DFT results

K3NbO4 (Imm2), on the lattice of Tl3NbO4; r2SCAN; calculated smallest direct gap: 3.424 eV
AuC2N3 (Cmcm); PET-OMAD-S+D3(BJ) (machine-learned potential); bulk modulus: 30 GPa
calcium nickel oxide (CaNi4O8) (R-3m); HSE06; calculated band gap: 1.62 eV
palladium diphosphide (PdP2) (C2/c), lattice fixed to that of NiP2; MGGAC; calculated smallest direct gap: 0.940 eV
calcium gallium oxide (Ca3Ga2O6) (I4/mmm), at 3 GPa; PBEsol; calculated band gap: 1.74 eV
intermetallic SrCu2Sn2 (C2/m), uniaxially strained by -1% along [001]; PBEsol (remark: without LO-TO splitting); highest zone-center phonon frequency: 213 cm-1
intermetallic BaNa2Y (P4/mmm); HSE06 (remark: doubtful: it relaxed to a cell whose proportions differ from the given one's by over 8%); calculated band gap: 0.00 eV
sodium cadmium tin bromide (Na2CdSnBr6) (R3); r2SCAN; elastic constant C13: 19.92 GPa; elastic constant C33: 35.87 GPa; elastic constant C44: 10.63 GPa; Poisson's ratio (Hill average): 0.343; longitudinal speed of sound in a polycrystal: 2.967 km/s; transverse speed of sound in a polycrystal: 1.451 km/s
MgZn2S2Te (Imm2), -1.6% uniaxial strain along [100]; MVS; calculated band gap: 2.10 eV
VTi3Si2Ge2 (Pm); r2SCAN; mean distance from the V site to its 7 nearest neighbours: 2.597 Å
wurtzite cadmium selenide, +2% strain along [1-100], no Poisson relaxation; evGW@r²SCAN; calculated band gap: 1.57 eV; vs experiment: unstrained CdSe (hexagonal, P63mc): band gap 1.74 eV
intermetallic V4W (R-3m); vdW-DF-cx; density of states within about 0.2 eV of the Fermi level: 1.417 states/eV per atom
Ga4AlAsSb4 (R3m); PBEsol; formation energy: -0.14 eV/atom
strontium titanium niobium oxide (SrTiNb2O8) (C2/m); r2SCAN; hole mass (harmonic mean over directions): 1.903 m_e
NbW4TiC6 (P-6m2); HSE06; net magnetic moment: 0.07 μB/atom
magnesium lead tin selenide (MgPb3Sn2Se6) (P3m1), shear strain of +3.6% between the [11-20] and [1-100] directions; r2SCAN (remark: doubtful: the cell's symmetry or starting geometry may have kept it from a lower structure); longest distance from Mg to its first shell of neighbours: 2.938 Å
PdCu5 (Cmmm); r2SCAN; volume: 12.1 Å³/atom
ordered Zn0.5Cd0.5At2 (P2221); PBEsol; lowest optical phonon at the zone centre (negative if imaginary): 17.28 cm⁻¹
intermetallic Pd2PtIn3 (P-3m1); LDA; formation energy: -0.50 eV/atom
Na2AuCuSe2 (C2/m); r²SCAN+D3(BJ)-ATM; volume: 24.5 Å³/atom
intermetallic Li3Tl (Fm-3m), +1% (111) biaxial strain; HISS; calculated band gap: 0.00 eV
intermetallic IrAuCu2 (R3m); PBEsol; elastic constant C13: 142.3 GPa; elastic constant C33: 300.1 GPa; elastic constant C44: 55.74 GPa; Poisson's ratio (Hill average): 0.350; longitudinal speed of sound in a polycrystal: 4.448 km/s; transverse speed of sound in a polycrystal: 2.135 km/s
CaPb2WO6 (C2/m); PBEsol (remark: doubtful: the cell and its end members may not have kept one structure); energy of mixing from Ca3WO6 and Pb3WO6 in the C2/m structure: -43.07 meV/atom
ordered In0.5Ga0.5P0.25As0.75 (P3m1); HSE12s; calculated smallest direct gap: 0.592 eV